## Mg₅Ag₆Ga (space group Immm, #71)
r2SCAN results
Ag 4d projected DOS at the Fermi level (states/eV per Ag atom): 0.030
Ga 4s projected DOS at the Fermi level (states/eV per Ga atom): 0.091
Ga 4p projected DOS at the Fermi level (states/eV per Ga atom): 0.44

## ZrAu₆In (space group C2/m, #12)
r2SCAN results
Zr 4d projected DOS at the Fermi level (states/eV per Zr atom): 0.60
Au 5d projected DOS at the Fermi level (states/eV per Au atom): 0.055
In 5s projected DOS at the Fermi level (states/eV per In atom): 0.083
In 5p projected DOS at the Fermi level (states/eV per In atom): 0.28

## Na8I3Br4 (space group C2/m)
r²SCAN+rVV10 results
I 5p projected DOS at the Fermi level (states/eV per I atom): 0.024
Br 4p projected DOS at the Fermi level (states/eV per Br atom): 0.012

## ScMg3 (space group P63/mmc)
r2SCAN results
Sc 3d projected DOS at the Fermi level (states/eV per Sc atom): 2.42

## TaNiB₂ (space group Pnma, #62)
r2SCAN results
Ta 5d projected DOS at the Fermi level (states/eV per Ta atom): 0.28
Ni 3d projected DOS at the Fermi level (states/eV per Ni atom): 0.36
B 2p projected DOS at the Fermi level (states/eV per B atom): 0.080

## SrFe₁₂B₆ (space group R3̄m, #166)
r2SCAN results
Sr 4d projected DOS at the Fermi level (states/eV per Sr atom): 0.33
Fe 3d projected DOS at the Fermi level (states/eV per Fe atom): 0.59
B 2p projected DOS at the Fermi level (states/eV per B atom): 0.23

## TiTa3N4 (space group Pm-3m)
r2SCAN results
Ti 3d projected DOS at the Fermi level (states/eV per Ti atom): 0.92
Ta 5d projected DOS at the Fermi level (states/eV per Ta atom): 0.59
N 2p projected DOS at the Fermi level (states/eV per N atom): 0.12

## HfTiPd (space group P4/mmm, #123)
r2SCAN results
Hf 5d projected DOS at the Fermi level (states/eV per Hf atom): 0.58
Ti 3d projected DOS at the Fermi level (states/eV per Ti atom): 0.72
Pd 4d projected DOS at the Fermi level (states/eV per Pd atom): 0.26

## K₂RuOs₃O₁₂ (space group C2, #5)
r2SCAN results
Ru 4d projected DOS at the Fermi level (states/eV per Ru atom): 0.51
Os 5d projected DOS at the Fermi level (states/eV per Os atom): 0.62
O 2p projected DOS at the Fermi level (states/eV per O atom): 0.18

## Y₃FeZn (space group C2/m, #12)
r2SCAN results
Y 4d projected DOS at the Fermi level (states/eV per Y atom): 0.80
Fe 3d projected DOS at the Fermi level (states/eV per Fe atom): 0.47
Zn 3d projected DOS at the Fermi level (states/eV per Zn atom): 0.011

## PdAgZn6 (space group P-6m2)
r2SCAN results
Pd 4d projected DOS at the Fermi level (states/eV per Pd atom): 0.18
Ag 4d projected DOS at the Fermi level (states/eV per Ag atom): 0.041
Zn 3d projected DOS at the Fermi level (states/eV per Zn atom): 0.006

## Mg₅PdAl (space group P4/mmm, #123)
r2SCAN results
Pd 4d projected DOS at the Fermi level (states/eV per Pd atom): 0.073
Al 3p projected DOS at the Fermi level (states/eV per Al atom): 0.81

## TaNiIrZn (space group I-4m2)
r2SCAN results
Ta 5d projected DOS at the Fermi level (states/eV per Ta atom): 0.20
Ni 3d projected DOS at the Fermi level (states/eV per Ni atom): 0.21
Ir 5d projected DOS at the Fermi level (states/eV per Ir atom): 0.080
Zn 3d projected DOS at the Fermi level (states/eV per Zn atom): 0.005

## YGaI (space group P3̄m1, #164)
r²SCAN+rVV10 results
Y 4d projected DOS at the Fermi level (states/eV per Y atom): 0.47
Ga 4s projected DOS at the Fermi level (states/eV per Ga atom): 0.009
Ga 4p projected DOS at the Fermi level (states/eV per Ga atom): 0.087
I 5p projected DOS at the Fermi level (states/eV per I atom): 0.040

## Sr₂Mo₃As₃ (space group P6̄m2, #187)
r2SCAN results
Sr 4d projected DOS at the Fermi level (states/eV per Sr atom): 0.083
Mo 4d projected DOS at the Fermi level (states/eV per Mo atom): 0.23
As 4s projected DOS at the Fermi level (states/eV per As atom): 0.001
As 4p projected DOS at the Fermi level (states/eV per As atom): 0.031